Computed values

Calculations on a regular C-C bond with added 2 H near the interface of SiO2 on the polar faces of 4H-SiC (model 4) (1.1 Å into the 4H-SiC from interface 1, the Si face, (0001), of 4H-SiC against SiO2) with hybrid DFT (HSE06) (remark: one site in one model; the passivant doesn't stay bonded at the defect; the defect moves or rebonds away from this site) yield a total spin magnetization in charge state +4 of 0.00 μ_B.
Calculations on tin substituting for gallium together with added hydrogen near the amorphous Al2O3/amorphous InGaZnO4 interface (0.6 Å into the a-InGaZnO4 from interface 1) with hybrid DFT (HSE06) (remark: one site in one model) yield a total spin magnetization in charge state +1 of 1 μ_B and a largest atomic Hirshfeld spin population, on Sn, charge state +1 of 0.46 μ_B.
With hybrid DFT (HSE06), we obtain for Ge_Ga+H near the a-SiO2/a-InGaZnO4 interface (model 2) (4.1 Å into the a-InGaZnO4 from interface 1) (remark: one site in one model) a total spin magnetization in charge state +2 of 0.00 μ_B.